First-principles data

crystal  space group  method  atomic volume [Å3/atom]
CaNiCoF6  P42nm  r2SCAN+U  12.8